Simulation summary

| Formula | Symmetry | System | Theory | Remark | Calculated band-gap energy [eV] |
|---|---|---|---|---|---|
| Sn3GeSe8 | P2/m | - | PBE+D3(BJ) | doubtful: the gap is so narrow that the bands may be crossed or inverted | 0.04 |
| Sb6Se2Te7 | C2/m, #12 | sheet, 2-layer | rev-vdW-DF2 | - | 0.36 |